DFT results

According to r2SCAN+rVV10, a film of P6_3/mmc Ti2InN(0001) on Pnnm nickel diantimonide (010) has a W_sep of 2.83 J m-2, a d_min (film–substrate) of 2.56 Å and a ΔΦ (Ti2InN relative to NiSb2) of 0.12 eV.